First-principles data

| Compound | Space group | Functional | Mean free path of electrons at 300 K in r2SCAN [nm] |
|---|---|---|---|
| NaLi2PdAu2 | P4/mmm | phonons alone in r2SCAN, at 300 K | 22.3 |
| NaRe₂O₆ | Fm-3m | phonons alone in r2SCAN, at 300 K | 22.1 |
| Mg₂Rh₄TlPb | P4/mmm | phonons alone in r2SCAN, at 300 K | 49.1 |
| BaNiSi₃ | I4mm | phonons alone in r2SCAN, at 300 K | 6.2 |
| PbThTe | I4/mmm | phonons alone in r2SCAN, at 300 K | 20.1 |
| BaNi₂Ge | P6₃/mmc | phonons alone in r2SCAN, at 300 K | 5.3 |
| B2 OsSi | - | phonons alone in r2SCAN, at 300 K | 38.5 |
| Ti2SbP | P63/mmc | phonons alone in r2SCAN, at 300 K | 11.9 |
| RbY₃S₄ | R-3m | phonons alone in r2SCAN, at 300 K | 3.3 |
| NbW | Imma | phonons alone in r2SCAN, at 300 K | 14.0 |
| LaGa2Al2 | I4/mmm | phonons alone in r2SCAN, at 300 K | 6.7 |
| HfCu2Zn | Fm-3m | phonons alone in r2SCAN, at 300 K | 8.5 |